Simulation summary

Calculations on wurtzite AlN with 33.3% Nd on the cation sublattice (fully relaxed, single Al₃₂Nd₁₆N₄₈ SQS, single domain) with r²SCAN+rVV10 (remark: not checked against measurements) yield a piezoelectric tensor element e33 of 1.46 C/m², a piezoelectric tensor element e31 of -0.80 C/m², a piezoelectric tensor element e15 of -0.63 C/m² and a clamped-film piezoelectric coefficient e31,f of -1.46 C/m².
With r2SCAN, we obtain for charge-compensated Fe-doped tetragonal ZrO₂ (P42/nmc) with Fe on 12.5% of cation sites and vacancies on 3.12% of O sites (stress-free, Zr₂₈Fe₄O₆₂ SQS supercell, one configuration) (remark: not checked against measurements; the tetragonal cell is distorted, and is tetragonal only on average) a shortest edge length of the pseudo-cubic unit cell of 5.080 Å, an intermediate-length cell edge in the pseudocubic setting of 5.117 Å and a maximum pseudocubic lattice parameter of 5.166 Å.
Calculations on MoO2I2 adsorbed on Si-terminated Mo5Si3(110) with detailed balance with unit sticking on r²SCAN+rVV10//rev-vdW-DF2 (remark: the same calculation in rev-vdW-DF2 missed its lab check on binding energies) yield a log10 of the thermal desorption rate constant k_des in s⁻¹ at 200 °C of -20.5, a log10 of the thermal desorption rate constant k_des in s⁻¹ at 300 °C of -13.8 and a log10 of the thermal desorption rate constant k_des in s⁻¹ at 400 °C of -9.0.
With HSE06 on r²SCAN geometries, we obtain for an O vacancy (charge +1; the missing O was bonded to 3 Ga; nearest metals Ga at 1.8 Å, Ga at 1.8 Å, Ga at 2.1 Å, Ga at 3.6 Å and Ga at 3.7 Å) in amorphous In-Ga-O with In:Ga = 1:5 (remark: not checked against measurements; a learned potential made the glass; this form is never the stable one in HSE06) a standard deviation of the full EPR spectrum due to In, Ga and H hyperfine splittings of 102.8 mT, a second-moment width √M2 of the full In, Ga and H ESR hyperfine envelope omitting the nucleus with the largest share of M2 of 10.9 mT and a spin PR (fraction of the ~180-atom supercell) of 0.029.
With r²SCAN ΔSCF on r²SCAN+rVV10 geometries, we obtain for a C atom (in C12H13Ru; bonded to 2 C and Ru, and to Ru of the surface) of reacted (benzene)(1,3-cyclohexadiene)ruthenium (split into C12H13Ru (on Al and Ru) and H (on Ru)) on bare (110) face of RuAl (coverage 1.00 × 10¹⁴ cm⁻²) (remark: its lab check passed, but had no case like this; other products may be lower) a binding energy of the C 1s photoemission line (zero at the Fermi level, calibrated using one measured line) of 284.16 eV.
Calculations on Nb(NMe2)5 adsorbed on α-cristobalite SiO2(101) with 4.9 single silanols per nm² (coverage 0.61 per nm², intact) with r²SCAN+rVV10 yield a smallest H-acceptor separation among surface-donated O-H···N hydrogen bonds of 1.78 Å, a largest Δr(Nb–N) upon adsorption of 0.090 Å and a largest Δr(C–N) upon adsorption of 0.022 Å.
With r²SCAN+rVV10, we obtain for a surface Zn atom (bonded to 3 O, and to O of the adsorbate; 1.8 Å below the adsorbate-free surface's top heavy atom) beside intact adsorbed Mo(CO)6 on clean a-InGaZnO₄ slab (coverage 0.86 × 10¹⁴ cm⁻²) (remark: one small patch, and a learned potential made the glass) a minimum Zn–O bond length of 1.88 Å, a length of the longest zinc–oxygen bond of 1.95 Å and a bond length between surface Zn and adsorbate O of 2.25 Å.
Calculations on the surface reaction cyclo[CH(SiI)CHCHCHCH](ads) → cyclo[CH(Si)CHCHCHCH](ads) + I(ads) on CoSi(100) with mixed Co/Si termination with rev-vdW-DF2 (remark: this method missed its lab check) yield a barrier height from the adsorbed reactant to the transition state of 0.82 eV.
With ωB97X-D3(BJ), we obtain for the gas-phase oxidative addition RhCp(CO) + CH4 → RhH(CH3)Cp(CO) a Rh Hirshfeld charge (product) of 0.32 e.
Calculations on CH₃CHOH* → CH₃CHO* + H* on Ir(111) with optB88-vdW//rev-vdW-DF2 (remark: the same calculation in rev-vdW-DF2 missed its lab check) yield a barrier height from the adsorbed reactant to the transition state of 0.71 eV.
With LDA, we obtain for oxygen-deficient Sc-doped rutile TiO₂ (2 Ti-site Sc and 1 O vacancy in 8 f.u.) (lowest arrangement found, (110) film clamped to the lattice of RuO2, space group Imm2, the ideal rutile cell's axes a ≤ b, single domain at 0 K and fixed strain) (remark: the same calculation in r2SCAN+rVV10 missed its lab check; for one orientation of the dopants; undoped rutile TiO2 comes out much too soft) a relative permittivity normal to the film between −1 and +1 MV/cm of 19.1, an electric-field-induced polarisation at 1 MV/cm along the stiffer of the two film-normal directions of 1.58 μC/cm2 and an energy stored per unit volume at a through-thickness field of 1 MV/cm of the stiffer polarity of 0.79 J/cm³.
Calculations on bis(tert-butylimido)bis(dimethylamido)molybdenum adsorbed on a full inhibitor layer of butanal (bound by butanal → C4H7O* + ½ H2; 4.0 per nm²) on clean (110) surface of tungsten (1.48 nm² of surface per supercell) with r²SCAN+rVV10 (remark: not checked against measurements) yield a non-dissociative adsorption energy (negative if bound) of -0.73 eV.